Q: What does r²SCAN give for monoclinic ordered In$_{0.6}$Ga$_{0.4}$As$_{0.1}$P$_{0.5}$Sb$_{0.4}$ (No. 5)?
A: The crystal density is 5.149 g cm⁻³, the average nearest-neighbour interatomic distance is 2.552 angstrom, the a is 6.000 angstrom, the cell parameter along the b axis is 30.19 angstrom, the unit-cell parameter c is 5.999 angstrom and the angle between the a and c axes of the conventional cell is 90.00 deg.

Q: What does GGA-PBEsol give for orthorhombic ordered PbTe$_{0.5}$Se$_{0.5}$ (No. 51)?
A: The crystal density is 8.198 g cm⁻³, the average nearest-neighbour interatomic distance is 3.161 angstrom, the average nearest-neighbor distance around Te (CN = 6) is 3.161 angstrom and the average nearest-neighbor distance around Se (CN = 6) is 3.161 angstrom.

Q: What does GGA-PBEsol give for La2Pd6SnGe (C2/m)?
A: The crystal density is 9.124 g cm⁻³, the average nearest-neighbour interatomic distance is 2.594 angstrom, the a is 11.73 angstrom, the cell parameter along the b axis is 5.486 angstrom, the unit-cell parameter c is 8.536 angstrom and the angle between the a and c axes of the conventional cell is 132.8 deg.

Q: What does r²SCAN give for trigonal ordered Sn$_{0.5}$Si$_{0.375}$Ge$_{0.125}$ (No. 156)?
A: The crystal density is 4.773 g cm⁻³, the average nearest-neighbour interatomic distance is 2.492 angstrom, the a is 4.265 angstrom, the unit-cell parameter c is 13.95 angstrom, the average nearest-neighbor distance around Ge (CN = 4) is 2.570 angstrom and the average nearest-neighbor distance around Si (CN = 4) is 2.548 angstrom.

Q: What does r²SCAN give for tetragonal Ga$_2$S$_2$Te (No. 109)?
A: The crystal density is 4.235 g cm⁻³, the average nearest-neighbour interatomic distance is 2.349 angstrom, the a is 7.130 angstrom, the unit-cell parameter c is 10.22 angstrom and the average nearest-neighbor distance around S (CN = 3) is 2.330 angstrom.

Task: estimate the GGA-PBEsol result for orthorhombic CoNi$_3$Rh$_2$Zr$_2$ (No. 22).
Answer: crystal density 9.631 g cm⁻³, average nearest-neighbour interatomic distance 2.633 angstrom, a 7.581 angstrom, cell parameter along the b axis 7.616 angstrom, unit-cell parameter c 14.89 angstrom and average nearest-neighbor distance around Rh (CN = 12) 2.682 angstrom

Task: estimate the r²SCAN+D3(BJ) result for monoclinic Ga$_2$S$_3$Te$_2$ (No. 12).
Answer: crystal density 4.530 g cm⁻³, average nearest-neighbour interatomic distance 2.455 angstrom, a 13.07 angstrom, cell parameter along the b axis 3.758 angstrom, unit-cell parameter c 8.988 angstrom and angle between the a and c axes of the conventional cell 125.4 deg

Q: What does r²SCAN give for Zr2Ru2IrRh3 (Fmmm)?
A: The crystal density is 12.03 g cm⁻³, the average nearest-neighbour interatomic distance is 2.776 angstrom, the a is 7.841 angstrom, the cell parameter along the b axis is 7.861 angstrom, the unit-cell parameter c is 7.936 angstrom and the average nearest-neighbor distance around Ir (CN = 12) is 2.786 angstrom.